{"compound": "water-solvated [Ti(C2H5O2)(OH)3] complex", "system": "distorted trigonal bipyramidal, singlet, ligand bound by 1 alcohol O and 1 alcohol OH, protonated at coordinated alcohol O; ligand, in any protonation state: ethylene glycol", "method": "B3LYP-D4/C-PCM with no outer waters", "bond length from Ti to the ligand's alcohol O [Å]": 1.841, "bond length from Ti to the ligand's alcohol OH [Å]": 2.342, "shortest Ti–O(hydroxide) distance [Å]": 1.832, "longest Ti–OH bond [Å]": 1.851}